Computed values

Crystal & Space group & Functional & Result & observed \\
\hline
monoclinic Be$_2$GaPN$_4$ & Pc, no. 7 & r2SCAN meta-GGA & density 4.21 g/cm³; energy above competing phases 17 meV/atom; cohesive energy 5.16 eV/atom & - \\
orthorhombic BeThN$_2$ & Pna2$_1$, no. 33 & r2SCAN meta-GGA & density 7.32 g/cm³; cohesive energy 6.31 eV/atom & BeThN2 (hexagonal): density = 9.464 g/cm³ (X-ray density) \\